Computed values

r2SCAN+rVV10 gives a free-standing HfO<sub>2</sub> slab (parent phase: monoclinic P21/c, orientation: (-111), cation layers: 2) (per face and per 44 Å² cell: 4 O exchanged, each for 2 F) (remark: not checked against measurements; it may have no barrier to the lower form; only metastable) a surface stress along the cell's 6.69 Å edge (positive if tensile) of -1.20 N/m, a surface stress perpendicular to the cell's 6.69 Å edge (positive if tensile) of -2.50 N/m and a magnitude of the shear surface stress along the cell's 6.69 Å edge of 0.31 N/m.